Simulation summary

We ran r2SCAN meta-GGA on Ca2RuO4 (Pbca) and found that its nearest neighbours (Ru–O) is 1.96 Å and its nearest neighbours (Ca–O) is 2.28 Å.